Crystal	Space group	System	Functional	Remark	Result
Sc3Hf3MnTeSe	P-6	alternating spin-up and spin-down (10-10) planes	hybrid DFT (HSE06)	-	DOS near EF (about ±0.4 eV) 0.493 states/eV per atom; maximum site-projected spin moment 2.674 Bohr magnetons
CaTiH5	Imma	-	r2SCAN+D3(BJ)	-	DOS near EF (about ±0.4 eV) 0.143 states/eV per atom; spin polarization near the Fermi level 71.51 %; maximum site-projected spin moment 0.556 Bohr magnetons
Sc6Cu2ZnAg3	I4mm	-	DFT (r2SCAN)	-	DOS near EF (about ±0.4 eV) 0.787 states/eV per atom; G_VRH 39.33 GPa; VRH Young's modulus 102.9 GPa; second-order elastic constant C11 142.8 GPa; second-order elastic constant C12 52.33 GPa; second-order elastic constant C13 73.87 GPa
V8Ga4BC3	R3m	biaxial ε∥ = +1.6%, (0001) plane	DFT (PBEsol)	-	DOS near EF (about ±0.4 eV) 0.553 states/eV per atom; E_strain 5.925 meV/atom; direction-averaged in-plane stress σip (positive for tension) 5.160 GPa
CaLa3Pt2Si2	P1	-	DFT (r2SCAN)	-	DOS near EF (about ±0.4 eV) 0.694 states/eV per atom; energy relative to the ordered Pm structure 3.414 meV/atom
Cr3Hf2Ta3C8	P2/m	-	hybrid DFT (HSE06)	-	DOS near EF (about ±0.4 eV) 0.175 states/eV per atom; spin polarization near the Fermi level 29.46 %; maximum site-projected spin moment 2.438 Bohr magnetons
Ta6CuC3S6	C2/m	-	DFT (LDA)	-	DOS near EF (about ±0.4 eV) 0.272 states/eV per atom
Ag3Ge	Pm-3m	-	DFT (PBEsol)	-	DOS near EF (about ±0.4 eV) 0.312 states/eV per atom
TaNb3N4	Cm	-	SCAN	-	DOS near EF (about ±0.4 eV) 0.197 states/eV per atom
V3Zn	Pm-3m	spin-unpolarized	DFT (PBEsol)	-	DOS near EF (about ±0.4 eV) 1.270 states/eV per atom; energy difference E − EFM (reference initialized as FM) 0.57 meV per V atom
CrAl4	I4/m	alternating spin-up and spin-down (001) planes	hybrid DFT (HSE06)	-	DOS near EF (about ±0.4 eV) 0.330 states/eV per atom; maximum site-projected spin moment 3.132 Bohr magnetons
IrRhZnAl	F-43m	-	hybrid DFT (HSE06)	doubtful	DOS near EF (about ±0.4 eV) 0.222 states/eV per atom